Calculated properties

[PBEsol ΔSCF on r2SCAN+rVV10 geometries] Si0.5Ge0.5(100) slab with one Si-bound OH and one Ge-bound H per dimer, alternating between the two sides of the row, surface O atom (bonded to H, and to Al of the adsorbate; accepting an H bond from O; 0.6 Å above the adsorbate-free surface's top heavy atom) beside reacted AlMe3 (split into C2H7AlO (with OH from the slab, with no bond to the surface) and CH3 (on Si)), surface coverage 0.82 nm⁻² (remark: its lab check passed, but had no case like this; one random arrangement of the alloy; other products may be lower): EB(O 1s) (adsorbate-free surface E_vac = 0, calibrated to one experimental line) = 536.30 eV
[r2SCAN ΔSCF] amorphous In-Ga-Zn oxide (In:Ga:Zn = 4:1:1), O atom (of a hydroxyl; neighbours In at 2.09 Å (which has 6 O), In at 2.19 Å (5 O); H at 0.976 Å; 0.98 Å from the defect) at interstitial H (charge +1; as a hydroxyl; nearest metals Zn at 2.5 Å, In at 2.6 Å, In at 2.6 Å, In at 3.3 Å and Zn at 3.4 Å) (remark: a learned potential made the glass; without the cell's charged background, about 0.2 eV higher per unit of positive charge): O 1s XPS binding energy shift vs. the mean over O atoms in the defect-free film = 0.81 eV
[rev-vdW-DF2] clean 2×1-reconstructed Si(001) surface, band of the Si-N stretch of NH2 bonded to Si (one mode per cell) at the reacting site after the step NH3(g) → NH2* + H* (at the two atoms of one dimer (bare Si and bare Si)), 2.4 nm² surface cell (remark: the product may have lower forms): ⟨d⟩ of the stretching bonds = 1.735 Å
[r2SCAN+rVV10] amorphous Al2O3 with 7.2 OH per nm², band of the Al-O stretch of OH bonded to Al (one mode per cell) at the reacting site after the step O-H* + HfCl4 → O-HfCl3* + HCl, 1.1 nm² cell (remark: not checked against measurements; one small patch, and a learned potential made the glass; other bonds also changed, which the equation doesn't show; the product may have lower forms): infrared band strength per cell for out-of-plane polarisation = 19 km/mol